Calculated properties

According to r²SCAN, lanthanum bismuth oxide (LaBiO₃) (R3c) has an enthalpy of formation of -2.45 eV atom⁻¹. According to r²SCAN+rVV10, the (120) facet of wurtzite-derived orthorhombic zinc tin nitride (Pna2₁) has a surface energy γ of 1.79 J/m².